Computed values

At the DFT (r2SCAN) level, Y2Pd3GaSi4 (P-4m2) shows a Ga 4p orbital occupancy per atom of 2.3, a centre of gravity of the occupied Ga 4p states with respect to the Fermi energy of -4.73 eV, a Si 3p orbital occupancy per atom of 2.9 and a centre of gravity of the occupied Si 3p states with respect to the Fermi energy of -3.85 eV. At the r²SCAN+U level, MgV3O(PO4)3 (P21/m) shows a volume of 11.7 Å3/atom. At the DFT (r2SCAN) level, VWMo6 (Cmmm) shows a CIELAB lightness L* of 81, a CIE 1976 a* coordinate of 1, a b* of 0.00 and a C*ab of 1. According to r²SCAN+U, FrTlNiF6 (Imma) has a size of the spin moment per nickel atom with spin-orbit interaction included of 1.73 μ_B.